Calculated properties

## As on Si's site near the interface of SiO2 on Si(001) (model 3), 4-coordinated site (all O) in amorphous SiO2, 1.6 Å away from interface 2
HISS results
remark: one site in one model; shallow levels aren't counted
stable charge with the Fermi level at the VBM of Si: 1 e
stable charge with the Fermi level at the CBM of Si: -1 e

## a Si dangling bond (backed by two N and one O) with added O near the interface of Si4O5N2 on Si(001), 4.1 Å into the amorphous Si4O5N2 from interface 1
TASK results
remark: one site in one model; shallow levels aren't counted; a lower structure may be missing; the passivant also bonds to other atoms; its rebonding leaves an atom further out short of a bond
stable charge with the Fermi level at the VBM of Si: 0.00 e
stable charge with the Fermi level at the CBM of Si: -1 e

## interstitial H near the Si2N2O/Si(001) interface, 8.4 Å deep in the Si from interface 1, bonds to 2 Si at charge +1 vs. 1 Si at charge -1
DFT-r2SCAN results
remark: one site in one model; shallow levels aren't counted
stable charge with the Fermi level at the VBM of Si: 1 e
stable charge with the Fermi level at the CBM of Si: -1 e

## O vacancy near an interface of the ZrO2/SiO2/Si(001) stack, 2.7 Å into a-SiO2 from interface 3, where SiO2 meets ZrO2 (second interface), neighbours: 1 Si, 1 Zr
TASK results
remark: one site in one model; shallow levels aren't counted; includes a wider rearrangement of the stack
stable charge with the Fermi level at the VBM of Si: 2 e
stable charge with the Fermi level at the CBM of Si: 0.00 e

## interstitial O near the interface of HfO2/SiO2 on Si(001), 0.8 Å into the Si from interface 1, the upper (001) face of Si against SiO2, bonded to 2 Si at charge 0, bonded to 2 Si at charge -2
DFT-r2SCAN results
remark: one site in one model; shallow levels aren't counted; the defect moves or rebonds away from this site; its depth differs with its charge
stable charge with the Fermi level at the VBM of Si: 0.00 e
stable charge with the Fermi level at the CBM of Si: -2 e

## near-interface Si vacancy in HfO2/Si(001), 8.5 Å into the Si from interface 2, the lower (001) face of Si against HfO2, at a site bonded to 4 Si
TASK results
remark: one site in one model; shallow levels aren't counted; a nearby site is lower; a lower state of another sort isn't counted
stable charge with the Fermi level at the VBM of Si: 0.00 e
stable charge with the Fermi level at the CBM of Si: -2 e

## interstitial H near the Si3N4/Si(111) interface, 5.8 Å deep in the Si from interface 1, bonds to 2 Si at charge +1 vs. 1 Si at charge -1
DFT-HSE06 results
remark: one site in one model; shallow levels aren't counted
stable charge with the Fermi level at the VBM of Si: 1 e
stable charge with the Fermi level at the CBM of Si: -1 e

## O vacancy with added 2 H near the interface of Hf0.5Zr0.5O2/SiO2 on Si(001), 0.1 Å into the amorphous SiO2 from interface 2, the first interface of SiO2 with Hf0.5Zr0.5O2
DFT-HSE06 results
remark: one site in one model; shallow levels aren't counted
stable charge with the Fermi level at the VBM of Si: 2 e
stable charge with the Fermi level at the CBM of Si: 0.00 e